First-principles data

trigonal FeCoPt in P3m1
functional: PET-OMat-S (machine-learned potential)
lowest q = 0 optical phonon frequency ν_opt (minus sign if imaginary): 67.48 cm⁻¹